DFT results

At the r2SCAN+rVV10 with HSE06 band edges level, YFeO3(001) (Pnma)/Si3Ge(112) (P-4m2) [diamond structure (110)] shows a VBM of YFeO3 relative to Si3Ge of -2.63 eV and a CBM of YFeO3 relative to Si3Ge of 0.18 eV.
According to r2SCAN+rVV10, Y2BiO2(101) (I4/mmm) on a MgTe(10-10) (P6_3mc) substrate has a minimum interfacial distance of 1.95 angstrom and an interfacial dipole of -2.12 eV.
At the r2SCAN+rVV10 level, ScB12(111) (Fm-3m) on a Bi2Se3(0001) (R-3m) substrate shows a minimum interfacial distance of 2.02 angstrom and an interfacial dipole of 0.12 eV.
According to r2SCAN+rVV10, Fm-3m HfB12(111) on P63mc BeO(10-10) has a minimum interfacial distance of 1.60 angstrom and an interfacial dipole of 2.58 eV.
At the r2SCAN with HSE06 band edges level, the Cd3Hf/amorphous HfO2 interface (remark: a learned potential made the glass; doubtful) shows an EF − Ev at the interface of 4.263 eV.
According to r2SCAN+rVV10, YSb(100) (Fm-3m) on a TeO3(12-32) (R-3c) substrate has a minimum interfacial distance of 2.05 angstrom and an interfacial dipole of -2.64 eV.
At the r2SCAN+rVV10 level, ZrTeSe in bilayer form shows a normal stiffness of 56.0 GPa/nm, a tangential stiffness of 17.8 GPa/nm and a vertical gap between the layers' outermost atomic centres of 3.184 angstrom.
At the r2SCAN+rVV10 level, ZrSi(010) (Cmcm) on a SrGeO3(11-1) (C2/c) substrate (remark: this method failed a lab check: work of separation) shows a work of separation of 0.84 J m⁻².
According to r2SCAN+rVV10, AlInP2(112) (P-4m2) [zincblende (110)] on a Lu2O3(110) (Ia-3) substrate has a work of separation of 0.93 J m⁻², a minimum interfacial distance of 1.78 angstrom and an interfacial dipole of 1.67 eV.
According to r2SCAN+rVV10, Li(110) on Zr-terminated SrZrO3(101) (orthorhombic perovskite structure) has an interface spacing of 1.63 angstrom.
At the r2SCAN with hybrid band edges level, the amorphous Ga0.9Al0.1O1.09N0.27/GaN interface (remark: a learned potential made the glass) shows a VBM of GaN relative to Ga0.9Al0.1O1.09N0.27 of 0.616 eV.
According to r2SCAN, the Pd2Ge/N-terminated diamond(001) metal-semiconductor junction has an energy per unit interface area of 4.29 J m⁻².
According to r2SCAN with HSE06 band edges, the largely disordered Ca/amorphous ZrO2 interface (remark: a learned potential made the glass; doubtful) has an EF − Ev at the interface of 4.414 eV.
According to r2SCAN+rVV10, Bi2Se3(0001) (R-3m) on a GaAs(111)B (F-43m) substrate has a work of separation of 0.16 J m⁻², a minimum interfacial distance of 2.53 angstrom and an interfacial dipole of -0.35 eV.
According to a dielectric-dependent hybrid with spin–orbit coupling, La0.5Y0.5ScO3/SrZrO3 on SrZrO3(001) (remark: this method failed a lab check: barrier for electrons) has a CBM of SrZrO3 relative to La0.5Y0.5ScO3 of -0.707 eV.
At the r2SCAN with HSE06 band edges level, the Ti3Nb/amorphous HfSiO4 interface (remark: a learned potential made the glass; doubtful) shows an EF − Ev at the interface of 4.773 eV.
At the r2SCAN with HSE06 band edges level, the crystalline Ta3Ni/amorphous HfO2 interface, with 4.5 interfacial O atoms per nm² (remark: a learned potential made the glass; doubtful) shows an EF − Ev at the interface of 3.973 eV.
At the r2SCAN with HSE06 band edges level, the CoSn2/GaN(0001) metal-semiconductor junction (remark: this method failed its lab check) shows an Ec − EF at the interface of 0.67 eV and an EF − Ev at the interface of 2.48 eV.
At the r2SCAN+rVV10 level, single-layer α-In2Se3 (octahedral In down) in contact with Co(0001) (remark: the sheet didn't stay whole) shows an energy per unit area to separate the interface into unrelaxed slabs of 2.105 J m⁻², an interface distance d of 2.112 angstrom, a work function Φ of the contact of 5.133 eV and a shift of the vacuum level caused by the 2D overlayer of -0.632 eV.
At the r2SCAN+rVV10 level, Fm-3m BaSe(100) on P-3m1 BaMg2Sb2(10-11) shows a work of separation of 0.72 J m⁻², a minimum interfacial distance of 2.68 angstrom and an interfacial dipole of -0.76 eV.
At the r2SCAN with HSE06 band edges level, the W2B/InP(110) metal-semiconductor junction (remark: this method failed its lab check) shows an Ec − EF at the interface of 0.22 eV and an EF − Ev at the interface of 1.11 eV.
According to r2SCAN+rVV10, Sb2Te(0001) (P-3m1) on a Ge2Sb2Te5(0001) (P-3m1) substrate (remark: this method failed a lab check: work of separation) has a work of separation of 0.39 J m⁻².
At the r2SCAN+rVV10 level, Au(111) (Fm-3m) on a Cd2GeAs4(001) (Pnma) substrate shows a minimum interfacial distance of 2.49 angstrom and an interfacial dipole of 0.57 eV.
According to r2SCAN+rVV10, LaCu2(0001) (P6/mmm) on a GaP(110) (F-43m) substrate (remark: this method failed a lab check: work of separation) has a work of separation of 1.93 J m⁻².
According to r2SCAN with HSE06 band edges, the W/AlGaSb2(110) metal-semiconductor junction (remark: this method failed a lab check: a barrier's change between two contacts on one III–V crystal; this method failed a lab check: a barrier's change between two nitrides or other such compounds on Si or Ge) has an Ec − EF at the interface of 0.26 eV and an EF − Ev at the interface of 0.59 eV.
At the r2SCAN level, crystalline Pt3V on amorphous HfSiO4 with 4.5 O/nm² between them (remark: a learned potential made the glass) shows a work function of the separated electrode of 5.895 eV and a work per unit area to separate the interface without relaxation of 1.752 J m⁻².
According to r2SCAN with HSE06 band edges, the MgAg/AlGaN2(000-1) metal-semiconductor junction (remark: this method failed its lab check) has an Ec − EF at the interface of 1.02 eV and an EF − Ev at the interface of 3.16 eV.
At the r2SCAN level, WRh3 on AlN(0001) shows an energy per unit interface area of 2.48 J m⁻².
According to r2SCAN+rVV10, Fm-3m MgS(100) on 4H SiC(11-20) has a work of separation of 2.06 J m⁻², a minimum interfacial distance of 2.15 angstrom and an interfacial dipole of -2.07 eV.
At the r2SCAN+rVV10 with HSE06 band edges level, ZnTe(110) (F-43m)/ScAl3C3(0001) (P6_3/mmc) shows a VBM of ZnTe relative to ScAl3C3 of 0.03 eV and a CBM of ZnTe relative to ScAl3C3 of 1.34 eV.
At the r2SCAN with HSE06 band edges level, the ScRe2/H-terminated diamond(111) metal-semiconductor junction (remark: this method failed its lab check) shows an Ec − EF at the interface of 3.30 eV and an EF − Ev at the interface of 2.00 eV.
At the r2SCAN+rVV10 with HSE06 band edges level, single-layer MoS2 in contact with HfTe2 (remark: this method failed a lab check: a barrier's change between two contacts, against spectra) shows an Ec − EF at the interface of 0.696 eV and an EF − Ev at the interface of 1.382 eV.